First-principles data

According to RPBE//r²SCAN+rVV10, the etch step *NbF3 + *F → NbF4(g) (the Nb is an adatom, and takes F from the terrace) on F-covered Nb(110) (0.8 F atoms per nm² on the terrace) (surface unit cell of 1.23 nm²) (remark: not checked against measurements; a higher saddle may lie on the way) has an energy barrier of 0.29 eV and a reverse barrier from the adsorbed products of 0.46 eV. At the RPBE//r²SCAN+rVV10 level, the reaction PH3(g) → PH2* + H* (dissociative adsorption; PH2 goes to the Al atom and H to the N atom) at two bonded surface atoms (bare Al and bare N) on clean AlN(10-10) (1.23 nm² cell) (remark: r2SCAN+rVV10 missed its lab check on barriers) shows an activation energy from the adsorbed state of 0.83 eV, a barrier height measured from the separated reactants of 0.25 eV and a backward energy barrier of 2.08 eV. At the RPBE//r²SCAN+rVV10 level, the etch step (*N)SiF3 + HF(g) + NH3(g) → *NH + NH3(g) + SiF4(g) (HF breaking the last Si-N back bond, with NH3 as the proton's relay; once the site has reacted with 2 HF) on β-Si$_{3}$N$_{4}$(0001) with F and NH coverages of 6.0 and 6.0 nm⁻² (1.50 nm² supercell) (remark: r2SCAN+rVV10 missed its lab check on barriers) shows an activation energy from the adsorbed state of 1.25 eV, an energy of the transition state with respect to the infinitely separated reactants of 0.62 eV, a reverse barrier from the adsorbed products of 1.82 eV and a max(E$_{later}$ − E$_{earlier}$) over all pairs of states on the reaction pathway, desorption included of 1.25 eV. At the rev-vdW-DF2 on r²SCAN+rVV10 geometries level, the reaction Si-Si + NH3 → Si-NH2 + H-Si of one molecule with one Si-Si bond in amorphous Si$_{52}$N$_{56}$H$_{16}$ (a model of Si-rich SiN:H at 13 at.% H concentration) (arithmetic mean across 3 typical bonds) (remark: barely checked against measurements; the glass is a bond-switching model; probably about 0.2 eV too low, to judge by coupled cluster on molecules; many such bonds gave no path; at some sites a higher saddle may lie on the way; at some sites it includes the molecule's move from another atom, where it may react more easily) shows a barrier to reaction from the molecule's energetically most favourable state beside the bond of 2.00 eV. At the r²SCAN+rVV10 level, the ligand transfer F* + HI → I* + HF, which hands I to a top Hf atom (originally bonded to 6 F) on HfF$_{4}$(100) surface (surface unit cell of 1.52 nm²) (remark: this method missed its lab check on barriers; a lower path may exist) shows an activation energy from the adsorbed state of 0.70 eV, an E$_{TS}$ − E$_{separated}$ reactants of 0.03 eV, a reverse barrier from the adsorbed products of 0.20 eV and a largest cumulative energy rise from any state to a later one on the reaction and desorption pathway of 1.06 eV. At the RPBE//r²SCAN+rVV10 level, the reaction Cl* + H* → HCl(g) (recombinative desorption) at neighbouring atoms of two dimers in one row (Si-Cl and Si-H) on H-terminated Si$_{0.25}$Ge$_{0.75}$(001)-(2×1) apart from the reaction site (surface cell area 2.51 nm²) (remark: r2SCAN+rVV10 missed its lab check on barriers; a lower path may exist; one random arrangement of the alloy) shows an activation energy E$_{a}$ of 2.72 eV, a reverse barrier from the adsorbed products of -0.03 eV and a max(E$_{j}$ − E$_{i}$) over all states i and later states j of the reaction path, including the desorbed state of 2.77 eV. According to HSE06-D3(BJ)//r²SCAN+rVV10, the reaction N-GaMe2* + N → N-GaMe(CH2)* + NH (hydrogen abstraction by a radical; following N-H* + GaMe3 → N-GaMe2* + CH4; the grafted Ga is bonded to one N and one NH2 of the surface) on NH$_{2}$/H-terminated GaN(10$\bar{1}$0) (one NH$_{2}$ per surface Ga, one H per surface N) (0.99 nm² surface cell) (remark: not checked against measurements) has an activation energy from the adsorbed state of 0.79 eV, a barrier height measured from the separated reactants of 0.72 eV, a reverse barrier from the adsorbed products of 0.15 eV and an overall barrier E$_{b}$ (biggest climb from any state to a downstream state, up to and including desorption) of 0.83 eV. At the r²SCAN+rVV10 level, the reaction O-WCl4* + H2O + H2O → O-WCl3(OH)* + HCl + H2O (co-reactant's ligand exchange; following O-H* + WCl5 → O-WCl4* + HCl; the grafted W is bonded to one O and one OH of the surface) on low-cristobalite SiO$_{2}$(101) with 4.9 single silanol groups per square nanometre (surface cell area 1.63 nm²) (remark: this method missed its lab check on barriers; a higher saddle may lie on the way; a lower path may exist; the saddle may be that of another motion) shows an activation energy from the adsorbed state of 1.36 eV, an E$_{TS}$ − E(separated reactants) of -0.77 eV, a reverse barrier relative to an intermediate state of 0.93 eV and a max(E$_{j}$ − E$_{i}$) over all states i and later states j of the reaction path, including the desorbed state of 2.27 eV. According to RPBE//r²SCAN+rVV10, the etch step CH2F2(g) → CH2F (on 1 O and 1 Y) + F (on 3 Y) (CH2F2 breaking its C-F bond) on pristine (111) facet of bixbyite-phase Y$_{2}$O$_{3}$ (1.94 nm² supercell) (remark: not checked against measurements) has an activation energy from the adsorbed state of 1.45 eV, an energy of the transition state with respect to the infinitely separated reactants of 1.24 eV and an energy barrier for the reverse reaction of 3.70 eV. According to rev-vdW-DF2//r²SCAN+rVV10, the reaction O-H* + ZrCl4 → O-ZrCl3* + HCl (first ligand exchange) on a-InGaZnO$_{4}$ at a surface coverage of 6.9 OH/nm² (1.16 nm² surface cell) (remark: r2SCAN+rVV10 missed its lab check on barriers; a higher saddle may lie on the way; one patch of a glass that a learned potential made; other bonds change too) has an activation energy from the adsorbed state of 1.28 eV, a barrier height measured from the separated reactants of -1.33 eV, a reverse barrier from the adsorbed products of 0.10 eV and an overall barrier E$_{b}$ (biggest climb from any state to a downstream state, up to and including desorption) of 1.49 eV. According to HSE06-D3(BJ)//r²SCAN+rVV10 with a ωB97M-V cluster correction, the etch step (*Ge)GeH2(OH) + H2O(g) → *GeH + GeH2(OH)2(g) (H2O breaking the last Ge-Ge back bond) on Ge(111):H (1 H per top Ge) (1.25 nm² supercell) (remark: r2SCAN+rVV10 missed its lab check on barriers) has an activation energy from the adsorbed state of 1.66 eV, an energy of the transition state with respect to the infinitely separated reactants of 1.37 eV and a reverse barrier from the adsorbed products of 1.27 eV. According to ωB97M-V//r²SCAN+rVV10, the ligand transfer F* + HI → I* + HF, which hands I to the added Al atom (originally bonded to 5 F) on α-AlF$_{3}$(01$\bar{1}$2) with a single AlF$_{3}$ ad-unit (surface unit cell of 1.92 nm²) (remark: r2SCAN+rVV10 missed its lab check on barriers; the barrier may be largely the molecule's release from another site) has an activation energy from the adsorbed state of 1.66 eV, an E$_{TS}$ − E$_{separated}$ reactants of 0.86 eV and a reverse barrier from the adsorbed products of 0.88 eV. According to r²SCAN+rVV10, the etch step CF4(g) → CF3 (on 1 Al and 1 O) + F (on 1 Al) (CF4 breaking its C-F bond) on bare amorphous Al2O3 (1.11 nm² cell) (remark: not checked against measurements; one patch of a glass that a learned potential made) has an activation energy from the adsorbed state of 1.44 eV, an energy of the transition state with respect to the infinitely separated reactants of 1.11 eV, an energy barrier for the reverse reaction of 3.62 eV and a ΔE‡_overall (maximum of E$_{j}$ − E$_{i}$ with state j after state i) of 1.44 eV. At the HSE06-D3(BJ)//r²SCAN+rVV10 level, the ligand transfer F* + PCl3 → Cl* + PFCl2, which hands Cl to a top Hf atom (originally bonded to 5 F and 3 O) on fluorinated monoclinic HfO2(-111), with 18.3 F per nm² (1.31 nm² cell) (remark: r2SCAN+rVV10 missed its lab check on barriers; a lower path may exist; the starting site has a lower form; the surface is metastable, as it has a lower form) shows an activation energy from the adsorbed state of 1.68 eV, an E$_{TS}$ − E$_{separated}$ reactants of 1.02 eV and a reverse barrier from the adsorbed products of 0.95 eV. At the rev-vdW-DF2//r²SCAN+rVV10 level, the etch step (*O)Si(OH)3 + H2O(g) + H2O(g) → *OH + H2O(g) + Si(OH)4(g) (H2O breaking the last Si-O back bond, with a second H2O as the proton's relay; once the site has reacted with 2 H2O) on amorphous Si$_{2}$N$_{2}$O surface with 1.7 NH$_{2}$/nm², 3.4 OH/nm² and 3.4 NH/nm² (reaction site: Si, initial bonds to O: 1.62, 1.62, 1.63 and 1.63 Å, bond broken: 1.62 Å, cell area: 1.18 nm²) (remark: r2SCAN+rVV10 missed its lab check on barriers; a higher saddle may lie on the way; its edge-sharing tetrahedra may be unusually reactive; one patch of a glass that a learned potential made; one site of one small amorphous model; the surface is metastable, as it has a lower form) shows an activation energy from the adsorbed state of 0.96 eV, an energy of the transition state with respect to the infinitely separated reactants of -0.18 eV, a reverse barrier from the adsorbed products of 0.57 eV and a max(E$_{later}$ − E$_{earlier}$) over all pairs of states on the reaction pathway, desorption included of 1.97 eV. At the rev-vdW-DF2//r²SCAN+rVV10 level, the reaction H* + H* → H2(g) (recombinative desorption) at two top atoms that face each other across a trough (Ga-H and As-H) on otherwise clean (110)-oriented GaAs surface (surface cell area 1.35 nm²) (remark: r2SCAN+rVV10 missed its lab check on barriers) shows an activation energy E$_{a}$ of 0.54 eV and a reverse barrier from the adsorbed products of 0.92 eV. According to ωB97M-V//r²SCAN+rVV10, the ligand transfer F* + Al(C2H5)3 → C2H5* + AlF(C2H5)2, which hands C2H5 to a top In atom (originally bonded to 6 F) on InF$_{3}$(01$\bar{1}$2) surface (surface unit cell of 1.17 nm²) (remark: r2SCAN+rVV10 missed its lab check on barriers; a lower path may exist; the saddle may be that of another motion) has an activation energy from the adsorbed state of 0.52 eV, an E$_{TS}$ − E$_{separated}$ reactants of -1.73 eV and a reverse barrier from the adsorbed products of 0.48 eV. At the r²SCAN+rVV10 level, the reaction GeH2(g) + Cl* → GeH2Cl* (insertion in a surface bond) at a surface Sn atom next to Ge on chlorine-passivated germanium (001) surface with 2×1 periodicity (surface cell area 2.56 nm²) (remark: not checked against measurements; no saddle was found; the barrier from the intact adsorbed state is unknown) shows an activation energy from the start of the reaction path of 0.00 eV. According to rev-vdW-DF2 on r²SCAN+rVV10 geometries, the reaction Si-O + CH3OH → Si-OCH3 + H-O of one molecule with one Si-O bond in amorphous SiO2 with one OH group to six Si (modelled as Si36O75H6) (at one 1.64 Å bond picked as typical, with the attacked Si bonded to 4 O, and the leaving O to 2 Si at an angle of 132° to the bond) (remark: barely checked against measurements; the glass is a bond-switching model; probably about 0.2 eV too low, to judge by coupled cluster on molecules; leaves out any barrier to the bond's final parting) has a barrier to reaction from the molecule's energetically most favourable state beside the bond of 2.07 eV. According to HSE06-D3(BJ)//r²SCAN+rVV10, the etch step (*Si)(*SiH)2Si• + CH3F(g) → (*Si)(*SiH)2SiF + CH3(g) (the dangling bond taking F from CH3F) on Si(110):H (1 H per top Si) (1.25 nm² supercell) (remark: this method missed its lab check on barriers; semilocal DFT tends to lower or remove radicals' barriers) has an activation energy from the adsorbed state of 1.00 eV, an energy of the transition state with respect to the infinitely separated reactants of 0.83 eV, a reverse barrier from the adsorbed products of 1.75 eV and a max(E$_{later}$ − E$_{earlier}$) over all pairs of states on the reaction pathway, desorption included of 1.00 eV. At the rev-vdW-DF2//r²SCAN+rVV10 level, the ligand transfer F* + SiCl2(CH3)2 → Cl* + SiFCl(CH3)2, which hands Cl to a top Ga atom (originally bonded to 6 F) on hexacoordinate site on the (01$\bar{1}$2) face of GaF$_{3}$ (surface unit cell of 2.01 nm²) (remark: r2SCAN+rVV10 missed its lab check on barriers; a barrierless path may exist; a lower path may exist; the barrier may be largely the molecule's release from another site; the saddle may be that of another motion) shows an activation energy from the adsorbed state of 0.80 eV, an E$_{TS}$ − E$_{separated}$ reactants of -0.10 eV, a reverse barrier from the adsorbed products of 1.56 eV and a largest cumulative energy rise from any state to a later one on the reaction and desorption pathway of 1.00 eV. At the HSE06-D3(BJ)//r²SCAN+rVV10 level, the etch step *InF + HF(g) → *InF-F + H (on 1 As) (HF splitting its H-F bond; once the site has reacted with 1 HF) on pristine In$_{0.5}$Ga$_{0.5}$As(110) (1.46 nm² supercell) (remark: not checked against measurements; a higher saddle may lie on the way; the alloy is an ordered stand-in; the saddle covers only a later part of the step) shows an activation energy from the adsorbed state of 1.12 eV and an energy of the transition state with respect to the infinitely separated reactants of -0.01 eV. According to r²SCAN+rVV10, the ligand transfer F* + SiCl3(CH3) → Cl* + SiFCl2(CH3), which hands Cl to the added Zr atom (originally bonded to 6 F) on β-ZrF$_{4}$(100) decorated with a single ZrF$_{4}$ unit (surface unit cell of 1.54 nm²) (remark: this method missed its lab check on barriers) has an activation energy from the adsorbed state of 0.61 eV, an E$_{TS}$ − E$_{separated}$ reactants of 0.06 eV, a reverse barrier from the adsorbed products of 0.88 eV and a largest cumulative energy rise from any state to a later one on the reaction and desorption pathway of 0.76 eV. At the r²SCAN+rVV10 level, the etch step (*Ge)2(*GeCl)SiCl + Cl(g) → (*Ge)(*GeCl)SiCl2 + *Ge• (Cl• breaking the Si-Ge back bond, from the Si side) on 2×1-reconstructed Si$_{0.5}$Ge$_{0.5}$(100) surface, one Cl per dimer atom (site with one Si atom initially bonded to one Cl (2.04 Å) and three Ge (2.38, 2.39, 2.46 Å), 1.22 nm² surface cell) (remark: this method missed its lab check on barriers; one random arrangement of the alloy; semilocal DFT tends to lower or remove radicals' barriers; the saddle may be that of another motion) shows an activation energy from the adsorbed state of 0.03 eV. At the HSE06-D3(BJ)//r²SCAN+rVV10 level, the reaction SiCl3CH3(g) → SiCl2CH3* + Cl* (dissociative adsorption) at two neighbouring atoms of a step's edge (bare C and bare C) on otherwise hydrogen-covered (0001) face of 4H-SiC with bilayer steps (surface cell area 2.62 nm²) (remark: r2SCAN+rVV10 missed its lab check on barriers; a spin crossing wasn't calculated; the saddle may be that of another motion) shows an E$_{a}$,fwd, largest local-minimum-to-saddle rise of 1.27 eV and a ΔE‡_rev, largest rise from a minimum to a saddle of 2.26 eV. According to r²SCAN on r²SCAN+rVV10 geometries, the reaction Ge-Ge + H2 → Ge-H + H-Ge of one molecule with one Ge-Ge bond in glassy GeSe (one typical bond, r = 2.55 Å, attacked Ge with CN_Se = 2 and CN_Ge = 2, leaving Ge with CN_Se = 3 and CN_Ge = 1, leaving-atom angles to the bond 105°/115°/132°) (remark: barely checked against measurements; a learned potential made the glass; other bonds change too; probably about 0.2 eV too low, to judge by coupled cluster on molecules; a higher saddle may lie on the way) has a barrier to reaction from the molecule's energetically most favourable state beside the bond of 1.12 eV. At the RPBE//r²SCAN+rVV10 level, the reaction Ga(C2H5)2* → GaC2H5* + H* + C2H4(g) (β-hydride elimination; the group's β H atom goes to a surface In atom that is bonded to its site) at two bonded surface atoms (In-H and As-Ga(C2H5)2) on otherwise clean (110)-oriented InAs surface (surface cell area 1.57 nm²) (remark: not checked against measurements) shows an activation energy E$_{a}$ of 1.63 eV and a reverse barrier from the adsorbed products of 0.57 eV. At the HSE06-D3(BJ)//r²SCAN+rVV10 level, the reaction O-In(NMe2)2* + H2O → O-In(NMe2)(OH)* + HNMe2 (co-reactant's ligand exchange; following O-H* + In(NMe2)3 → O-In(NMe2)2* + HNMe2; the grafted In is bonded to two O of the surface) on hydroxylated bixbyite In$_{2}$O$_{3}$(111) with 3.4 bridging OH/nm² (surface cell area 1.78 nm²) (remark: r2SCAN+rVV10 missed its lab check on barriers; a higher saddle may lie on the way; the barrier may be largely the molecule's release from another site) shows an activation energy from the adsorbed state of 0.78 eV, an E$_{TS}$ − E(separated reactants) of -0.44 eV, a reverse barrier from the adsorbed products of 0.36 eV and a max(E$_{j}$ − E$_{i}$) over all states i and later states j of the reaction path, including the desorbed state of 1.20 eV. According to r²SCAN+rVV10, the reaction F* + SiMe3* → SiMe3F (ligand's removal by a reducing agent's fragment; following SiMe3F → SiMe3* + F*; the grafted Si is bonded to three Cu of the surface) on bare Cu(111) (0.88 nm² cell) (remark: not checked against measurements) has an activation energy E$_{a}$ of 0.79 eV and a reverse barrier from the adsorbed products of 1.57 eV. According to r²SCAN+rVV10, the etch step CCl4(g) → CCl3 (on 1 Ir) + Cl (on 1 Ir), where the CCl3 is held only through its Cl, with no bond from its C to the surface (CCl4 breaking its C-Cl bond) on bare IrO2(110) (1.20 nm² cell) (remark: not checked against measurements) has an activation energy from the adsorbed state of 0.20 eV, an E$_{TS}$ − E$_{separated}$ reactants of -1.76 eV and a maximum energy climb along the reaction path, from any state to a later one of 0.20 eV. At the RPBE//r²SCAN+rVV10 level, the reaction SiH2(NEt2)2 → SiH2(NEt2)* + NEt2* (dissociative adsorption) on bare TiN(100) (1.16 nm² cell) (remark: r2SCAN+rVV10 missed its lab check on barriers; crowded by its periodic images; its electronic state is in doubt) shows an activation energy from the adsorbed state of 1.40 eV, an E$_{TS}$ − E(separated reactants) of 1.62 eV, an activation energy for the back reaction of 0.47 eV and an overall barrier height, largest energy difference between any state and a later, higher one of 1.62 eV. At the rev-vdW-DF2//r²SCAN+rVV10 level, the etch step *ZrF3 + HF(g) → *ZrF3-F + H (on 1 F) (HF splitting its H-F bond; once the site has reacted with 3 HF) on bare m-ZrO$_{2}$(001) (1.07 nm² supercell) (remark: not checked against measurements; the surface is metastable, as it has a lower form) shows an activation energy from the adsorbed state of 0.71 eV and an energy of the transition state with respect to the infinitely separated reactants of 0.10 eV.